crystal; symmetry; case; theory; result
SrSc2Si2; P4mm; -; PBE; hole mass (harmonic mean over directions) 0.833 m_e
Mg4S3Te; Pm; +2.25% uniaxial strain parallel to [010]; r2SCAN; "hole mass (harmonic mean over directions) 0.752 m_e; energy relative to the unstrained cell 2.006 meV/atom; uniaxial stress, positive in tension 1.119 GPa"
Zn2Cd3MgO6; Cm; -; PBE; hole mass (harmonic mean over directions) 0.306 m_e
Ge2N2O; Imm2; -1.5% uniaxial strain along [010]; PBE+D3; "hole mass (harmonic mean over directions) 1.425 m_e; energy relative to the unstrained cell 1.409 meV/atom; uniaxial stress, positive in tension -2.151 GPa"
AlGa2Sc2N5; R3m; -; PBEsol; hole mass (harmonic mean over directions) 0.670 m_e
AlGaMgSe4; I-4; -; r²SCAN+D4; hole mass (harmonic mean over directions) 0.679 m_e
cubic TiBaO3; Pm-3m; -; LDA; hole mass (harmonic mean over directions) 1.082 m_e
Zn2SSe; P3m1; -2.4% biaxial strain in the (0001) plane; PBEsol; "hole mass (harmonic mean over directions) 0.310 m_e; energy relative to the unstrained cell 11.11 meV/atom; mean in-plane stress, positive in tension -3.669 GPa"